## (1 0 0) Ga3As2Sb surface in I-4m2, No. 119, 8.2 Å thin film
PBE+D3(BJ) results
E_vac − E_CBM: 4.0 eV